Relaxed structures from a DFT study of an O vacancy holding one H in amorphous Ga-Sn oxide (Ga:Sn = 1:1)

They can include metastable forms and reference structures, such as a clean host or a free molecule. Learned potentials proposed many of the starting structures, and made any amorphous part.

A periodic cell (Ga28HO97Sn28, charge +1), relaxed in HSE06:
154
Lattice="12.4645 0 0 0 12.4645 0 0 0 12.4645" pbc="T T T"
Ga 5.469 8.223 0.017
O 5.869 2.797 0.084
Sn 0.387 7.925 0.226
O 3.409 1.561 0.335
O 1.197 3.601 0.717
Sn 5.637 4.79 0.693
O 1.623 6.534 0.745
O 10.56 4.304 0.751
Sn 10.234 0.27 1.026
Ga 5.158 1.388 0.985
O 3.677 4.438 0.977
O 6.279 9.508 1.043
O 1.185 9.61 1.02
O 5.169 6.717 1.086
O 11.726 11.568 1.283
Ga 9.038 5.211 1.436
Sn 11.882 2.972 1.514
Ga 8.087 9.93 1.485
O 9.219 8.444 1.613
O 8.712 11.734 1.838
O 3.097 11.839 1.835
Sn 2.689 2.845 1.872
O 7.25 4.595 1.932
O 5.829 12.425 1.908
O 3.862 8.86 2.011
Ga 2.587 10.157 2.025
O 11.824 8.162 2.154
O 10.514 1.738 2.406
Sn 12.153 10.095 2.392
O 0.975 1.898 2.513
O 4.361 2.021 2.62
Ga 5.486 9.732 2.715
Sn 4.146 7.036 2.916
O 7.781 1.807 3.021
O 12.108 4.465 3.014
O 9.731 5.957 3.012
Sn 4.155 0.11 3.3
Sn 10.135 7.943 3.335
O 7.223 10.329 3.289
Sn 7.438 12.341 3.305
O 2.245 6.832 3.386
Ga 7.174 3.515 3.49
O 1.352 10.353 3.561
O 2.568 3.747 3.733
O 4.862 5.389 3.655
O 5.684 8.133 3.651
O 10.707 10.045 3.837
H 0.543 11.722 3.933
Ga 9.534 1.947 3.958
Sn 1.285 5.25 3.987
O 4.464 10.703 3.99
O 8.908 3.736 4.102
O 12.32 12.377 4.19
Ga 0.972 1.442 4.259
O 9.16 0.159 4.556
O 5.848 0.338 4.616
O 2.667 0.555 4.611
Sn 10.601 4.757 4.589
O 8.596 8.108 4.613
O 5.865 3.245 4.702
O 11.048 2.655 4.898
O 11.066 7.206 4.99
Ga 6.821 8.539 4.996
Sn 4.189 4.352 5.207
O 12.432 4.955 5.447
Ga 1.533 10.03 5.373
Sn 10.754 11.496 5.359
O 1.264 8.251 5.613
Ga 4.864 11.082 5.816
Ga 5.608 1.725 5.914
O 2.444 5.357 5.857
O 0.974 1.961 6.006
O 6.477 10.138 5.978
Ga 8.865 6.978 6.135
O 4.356 7.566 6.147
O 12.241 10.223 6.145
O 3.899 2.59 6.217
O 7.039 7.229 6.283
O 3.106 10.422 6.263
Ga 2.734 1.157 6.424
O 9.559 5.276 6.371
Sn 11.371 1.67 6.662
Sn 11.86 8.153 6.668
Sn 2.555 7.311 6.8
O 4.692 0.218 6.882
O 5.151 5.009 6.94
O 9.57 11.025 7.009
O 6.773 2.437 7.109
Ga 0.739 4.927 7.14
O 9.854 8.055 7.223
O 9.642 2.573 7.283
Ga 7.72 10.669 7.276
Ga 5.608 6.858 7.384
O 0.607 6.739 7.497
O 2.128 12.365 7.663
O 7.237 12.331 7.838
Ga 6.474 4.129 7.96
O 11.735 4.171 8.011
Ga 9.813 4.284 8.106
Ga 8.127 1.697 8.234
Ga 2.947 10.598 8.168
O 2.394 8.803 8.338
O 1.834 3.889 8.367
O 7.57 9.236 8.435
O 12.318 1.624 8.466
O 3.048 6.295 8.475
O 6.94 5.939 8.625
O 11.587 8.876 8.642
O 4.751 10.657 8.665
Ga 10.227 11.836 8.652
O 4.997 7.868 8.863
Ga 9.55 8.84 8.876
Sn 5.55 0.027 9.029
O 7.992 3.539 8.986
Sn 1.016 0.191 9.251
O 9.525 0.925 9.284
O 5.25 3.628 9.335
Sn 3.553 4.59 9.269
O 11.876 11.521 9.41
Sn 0.277 3.28 9.6
O 9.639 5.459 9.615
O 9.443 10.547 9.646
O 3.886 0.738 9.829
O 6.785 1.357 9.841
Sn 5.996 9.314 9.762
O 1.839 10.886 9.802
Sn 3.195 7.785 9.948
Sn 0.212 9.667 10.048
O 10.901 3.272 10.382
Sn 7.849 6.34 10.398
O 9.235 7.863 10.376
O 6.594 11.128 10.453
O 1.251 1.613 10.579
Sn 6.893 3.099 10.758
O 2.883 3.578 10.849
O 1.382 8.198 10.834
O 0.365 4.899 10.871
O 3.457 6.011 10.906
Ga 3.059 1.753 11.049
Ga 9.872 1.834 11.015
Ga 8.375 11.212 10.997
O 6.704 7.89 11.103
O 4.345 8.959 11.171
O 6.467 5.029 11.347
Sn 10.697 5.119 11.334
O 8.58 2.928 11.687
O 11.599 9.353 11.717
O 9.236 0.177 11.759
Sn 2.084 5.044 12.073
O 11.196 6.914 12.142
Ga 9.897 8.413 12.065
O 8.849 5.934 12.197
O 8.732 9.904 12.197
O 11.268 1.667 12.455

A periodic cell (Ga28HO97Sn28, charge +1), relaxed in r2SCAN:
154
Lattice="12.4645 0 0 0 12.4645 0 0 0 12.4645" pbc="T T T"
O 11.246 1.65 0.06
O 5.869 2.787 0.106
Sn 0.397 7.991 0.251
O 3.356 1.56 0.364
O 1.154 3.628 0.815
O 10.583 4.292 0.812
Sn 5.641 4.766 0.758
O 1.674 6.591 0.768
O 1.186 9.713 0.906
Sn 10.206 0.203 1.035
Ga 5.117 1.39 0.98
O 3.66 4.391 0.986
O 6.288 9.492 0.953
O 11.54 11.312 1.028
O 5.193 6.687 1.095
Ga 9.016 5.181 1.383
Ga 8.108 9.867 1.408
O 9.154 8.306 1.485
Sn 11.847 2.912 1.586
O 8.584 11.719 1.739
O 3.06 11.787 1.758
O 5.787 12.383 1.839
Sn 2.64 2.793 1.932
O 3.885 8.772 1.892
O 7.308 4.526 1.979
Ga 2.605 10.071 1.956
O 11.883 8.255 2.131
O 10.532 1.637 2.52
Sn 12.241 10.265 2.495
O 0.914 1.846 2.615
O 4.346 1.983 2.648
Ga 5.477 9.656 2.614
O 9.591 5.966 2.976
Sn 4.118 7.033 2.971
O 7.824 1.753 3.074
O 12.022 4.526 3.12
Sn 4.112 0.028 3.237
Sn 10.166 7.955 3.209
Sn 7.334 12.265 3.228
O 7.245 10.185 3.255
Ga 7.339 3.462 3.546
O 2.212 6.813 3.492
O 10.438 9.976 3.525
O 1.541 10.051 3.505
O 4.886 5.341 3.574
O 5.709 8.101 3.619
O 2.596 3.78 3.729
O 12.102 11.938 3.805
O 4.551 10.649 3.916
Sn 1.228 5.194 4.006
Ga 9.537 1.686 4.088
Ga 0.789 0.849 4.187
O 9.164 3.549 4.245
O 8.888 12.373 4.514
O 5.794 0.318 4.58
O 2.651 0.409 4.56
Sn 10.493 5.05 4.603
O 8.709 8.035 4.641
O 5.964 3.26 4.706
O 11.27 6.982 4.824
Ga 6.979 8.727 4.795
Sn 4.211 4.323 5.134
Sn 10.562 11.381 5.084
O 10.904 1.15 5.319
Ga 1.644 10.303 5.338
O 12.114 4.22 5.631
O 0.959 1.796 5.819
O 1.194 8.55 5.781
Ga 5.004 11.137 5.773
Ga 5.662 1.722 5.911
O 2.175 5.283 5.854
O 4.171 7.347 5.949
O 11.686 10.03 5.927
O 6.652 10.254 5.908
H 1.023 11.554 5.982
O 3.913 2.562 6.122
O 6.869 7.401 6.171
Ga 2.707 1.166 6.302
Ga 8.624 7.019 6.284
O 3.374 10.354 6.26
O 9.427 5.368 6.412
Sn 11.748 8.185 6.602
Sn 11.627 2.404 6.686
Sn 2.419 7.373 6.766
O 4.859 0.253 6.918
O 5.106 4.997 6.912
O 9.61 11.342 6.974
O 6.838 2.489 7.086
O 9.701 2.731 7.209
Ga 0.736 4.908 7.162
Ga 5.481 6.885 7.233
O 9.776 8.046 7.227
O 0.47 6.699 7.348
Ga 7.825 10.763 7.272
O 2.374 0.005 7.702
Ga 6.491 4.169 7.939
O 7.318 12.396 7.888
O 11.745 4.142 8.113
Ga 9.721 4.364 8.142
Ga 3.044 10.585 8.1
Ga 8.161 1.723 8.236
O 1.833 3.813 8.346
O 2.386 8.809 8.322
O 12.359 1.623 8.392
O 2.924 6.277 8.435
O 7.616 9.282 8.39
O 7.029 5.975 8.5
O 11.578 8.844 8.61
Ga 10.269 11.931 8.645
O 4.812 10.655 8.673
O 4.981 7.853 8.757
Ga 9.589 8.877 8.891
Sn 5.588 0.045 9.03
O 8.021 3.576 8.993
Sn 1.081 0.174 9.159
O 9.608 1.047 9.262
O 5.267 3.66 9.316
Sn 3.538 4.589 9.259
O 11.934 11.512 9.283
O 9.698 5.495 9.625
O 9.471 10.613 9.6
Sn 0.349 3.24 9.708
Sn 6.022 9.302 9.708
O 1.899 10.877 9.73
O 3.965 0.739 9.927
O 6.834 1.388 9.855
Sn 3.194 7.767 9.917
Sn 0.265 9.643 9.976
Sn 7.865 6.332 10.365
O 9.232 7.876 10.364
O 6.614 11.127 10.446
O 10.964 3.263 10.466
O 1.237 1.535 10.589
Sn 6.9 3.118 10.781
O 2.8 3.559 10.832
O 1.399 8.161 10.805
O 0.408 4.925 10.896
O 3.493 5.985 10.884
O 6.691 7.855 11.049
Ga 8.387 11.231 10.971
Ga 3.048 1.736 11.07
Ga 9.873 1.856 11.051
O 4.359 8.937 11.119
O 6.46 5.036 11.368
Sn 10.745 5.124 11.37
O 11.602 9.309 11.595
O 9.22 0.211 11.733
O 8.602 2.987 11.714
Ga 9.929 8.414 12.041
Sn 2.111 5.06 12.13
O 8.775 9.915 12.144
O 8.87 5.887 12.152
O 11.217 6.903 12.202
Ga 5.448 8.171 12.445

A periodic cell (Ga28HO97Sn28, charge +1), relaxed in HSE06:
154
Lattice="12.4645 0 0 0 12.4645 0 0 0 12.4645" pbc="T T T"
O 11.25 1.642 0.082
O 5.862 2.787 0.109
Sn 0.395 7.998 0.241
O 3.341 1.566 0.358
O 1.635 6.576 0.748
O 1.156 3.639 0.839
O 10.606 4.295 0.831
Sn 5.647 4.758 0.756
O 1.187 9.697 0.926
Sn 10.222 0.193 1.043
Ga 5.101 1.384 0.967
O 3.666 4.389 0.97
O 6.305 9.481 0.957
O 5.21 6.681 1.086
O 11.553 11.312 1.068
Ga 9.028 5.179 1.39
Ga 8.121 9.864 1.411
O 9.17 8.312 1.499
Sn 11.857 2.903 1.586
O 8.599 11.716 1.739
O 3.093 11.772 1.765
O 5.797 12.401 1.843
Sn 2.647 2.798 1.926
O 3.909 8.783 1.895
O 7.316 4.518 1.971
Ga 2.612 10.064 1.959
O 11.881 8.25 2.132
O 10.561 1.628 2.528
Sn 12.245 10.246 2.515
O 0.927 1.867 2.621
O 4.333 1.974 2.634
Ga 5.487 9.673 2.611
O 9.611 5.959 2.982
Sn 4.176 7.046 2.958
O 7.854 1.742 3.073
Sn 4.125 0.031 3.24
O 12.072 4.564 3.166
Sn 10.172 7.947 3.217
O 7.247 10.201 3.248
Sn 7.344 12.267 3.22
O 2.279 6.846 3.438
Ga 7.376 3.451 3.534
O 1.545 10.058 3.507
O 4.921 5.35 3.557
O 5.725 8.122 3.624
O 10.474 9.951 3.564
O 2.641 3.819 3.707
O 12.106 11.93 3.825
Sn 1.295 5.252 3.936
O 4.566 10.664 3.92
Ga 9.551 1.67 4.084
Ga 0.796 0.84 4.173
O 9.189 3.543 4.236
O 2.658 0.424 4.547
O 8.904 12.347 4.486
O 5.805 0.325 4.571
Sn 10.501 5.053 4.616
O 8.703 8.028 4.634
O 5.992 3.23 4.68
O 11.246 6.991 4.846
Ga 6.99 8.744 4.802
Sn 4.282 4.296 5.09
Sn 10.568 11.379 5.099
Ga 1.656 10.29 5.342
O 10.862 1.118 5.356
O 12.007 4.155 5.682
O 0.925 1.782 5.802
O 2.067 5.318 5.821
O 1.182 8.545 5.784
Ga 5.011 11.146 5.775
Ga 5.668 1.707 5.924
O 4.132 7.339 5.943
O 6.659 10.269 5.909
O 11.677 10.049 5.978
H 1.042 11.548 5.99
O 3.918 2.562 6.088
O 6.869 7.433 6.187
Ga 2.674 1.195 6.28
Ga 8.62 7.028 6.282
O 3.379 10.367 6.262
O 9.406 5.373 6.408
Sn 11.739 8.2 6.611
Sn 11.581 2.39 6.686
O 5.151 5.008 6.834
Sn 2.388 7.353 6.765
O 4.89 0.242 6.926
O 9.595 11.353 6.978
O 6.821 2.498 7.099
Ga 0.663 4.915 7.139
O 9.674 2.731 7.24
Ga 5.455 6.895 7.203
O 9.777 8.047 7.231
Ga 7.819 10.775 7.282
O 0.441 6.712 7.365
O 2.388 0.049 7.699
Ga 6.468 4.18 7.949
O 7.317 12.397 7.923
Ga 9.707 4.375 8.141
Ga 3.049 10.582 8.096
O 11.711 4.16 8.151
Ga 8.144 1.736 8.252
O 1.792 3.845 8.348
O 2.404 8.796 8.309
O 12.34 1.637 8.372
O 2.96 6.272 8.41
O 7.615 9.296 8.396
O 7.033 5.97 8.514
O 11.574 8.851 8.618
O 4.987 7.853 8.746
O 4.807 10.655 8.693
Ga 10.249 11.931 8.652
Ga 9.583 8.874 8.895
Sn 5.589 0.033 9.046
O 7.991 3.577 9.013
Sn 1.057 0.179 9.113
O 9.591 1.045 9.276
O 5.223 3.7 9.302
Sn 3.487 4.587 9.272
O 11.921 11.524 9.281
O 9.47 10.606 9.605
Sn 0.322 3.245 9.697
O 9.682 5.469 9.65
Sn 6.024 9.291 9.699
O 1.871 10.883 9.675
O 6.802 1.403 9.858
Sn 3.196 7.766 9.898
O 3.989 0.723 9.962
Sn 0.257 9.651 9.972
Sn 7.869 6.321 10.365
O 9.232 7.863 10.361
O 6.621 11.109 10.447
O 1.234 1.535 10.535
O 10.968 3.251 10.508
Sn 6.9 3.116 10.789
O 2.78 3.55 10.84
O 1.411 8.194 10.798
O 0.398 4.906 10.908
O 3.436 5.984 10.866
O 6.697 7.847 11.035
Ga 8.392 11.218 10.979
Ga 3.029 1.724 11.061
Ga 9.866 1.844 11.06
O 4.372 8.908 11.105
O 6.468 5.023 11.378
Sn 10.748 5.119 11.38
O 11.613 9.31 11.593
O 9.248 0.187 11.742
O 8.586 2.952 11.728
Ga 9.936 8.409 12.034
Sn 2.095 5.052 12.128
O 8.782 9.901 12.147
O 8.88 5.866 12.155
O 11.22 6.907 12.182
Ga 5.47 8.171 12.436
